Crystal, Space group, System, observed, Method, Remark, Result
Co10MoWSi8, I4/mmm, -, -, PBEsol, -, net moment 0.24 μB/atom
Ca3V2O8, C2/m, "calcium-site tellurium (site 2 of 2), 1 in 12", -, DSH, "doubtful: differences from other cells or methods may come from unequal k-meshes, smearings or other settings", largest spin moment on one atom 0.406 μB
wolframite-type GaTaO4, -, "tantalum-site rhenium, 1 in 4", -, PBEsol, -, net spin moment of the cell 2 μB; largest spin moment on one atom 0.938 μB
In4AlP2Sb3, C2, "(100)-oriented surface, 4.9 Å film", -, PBEsol+D3, doubtful: the gap is so narrow that the bands may be crossed or inverted, calculated band gap 0.04 eV
Ge8SSe3Te4, Pm, "As substituting for Te (site 4 of 4), 1 in 8", -, rVV10, -, calculated widest gap near the Fermi level 0.549 eV; calculated gap between filled and empty levels 0.000 eV
SnS2, I4_1/amd, "sulfur-site arsenic, 1 in 16", "undoped SnS2 (hexagonal, P-3m1): band gap = 2.3 eV", r2SCAN0, -, calculated widest gap near the Fermi level 0.395 eV; calculated gap between filled and empty levels 0.000 eV; largest spin moment on one atom 0.311 μB
ordered Mg0.5Cd0.5Te, R3m, "(11-20)-oriented surface, 4.6 Å film", -, HSE06, -, calculated band gap 3.17 eV
MnCo2Al3, P4/mmm, "(110)-oriented surface, 8.0 Å film", -, r2SCAN, -, net moment 0.69 μB/atom
Gd3CuSnS7, P6_3, "neutral sulfur vacancy (site 3 of 3), 24-atom cell, from the pure elements", -, HSE06, doubtful: it includes the strain energy of another functional's geometry, defect formation energy 3.79 eV
ScCu4Ga3O8, P2/m, "Si substituting for Ga (site 3 of 3), 1 in 6", -, HSE06, doubtful: it includes the strain energy of another functional's geometry, substitution energy 0.54 eV
Zr4WZn3, P4/mmm, "zinc-site nickel (next to 1 W, 5 Zn and 8 Zr), 1 in 12", -, PBEsol, -, substitution energy 0.16 eV
α-NbPt3, -, "(100)-oriented surface, 9.1 Å film", -, MS-B86bl, doubtful: it includes the strain energy of another functional's geometry, surface energy 1.98 J/m2
Hf6Te7Se5, Pm, -, -, GAM, doubtful: it includes the strain energy of another functional's geometry, energy of mixing from HfSe2 and HfTe2 in the R-3m structure 4.760 meV/atom
Ru4NiSi5, C2/m, -, -, PBEsol, -, volume 12.1 Å³/atom
Y5Ge6, Cmmm, "germanium-site silicon (9-fold site), 1 in 18", -, r2SCAN, -, substitution energy 0.20 eV
YS, -, "(001)-oriented film, about 11 Å thick, with Mn for the outermost Y", -, HSE06, -, net moment 1.11 μB/atom